First-principles data

SrBi2HfS4O2 (P1)
functional: DFT-r2SCAN
remark: doubtful: two programs disagree under PBEsol
energy relative to the composition-weighted average of SrBi2HfO6 and SrBi2HfS6 in their R3 forms: -20.45 meV atom⁻¹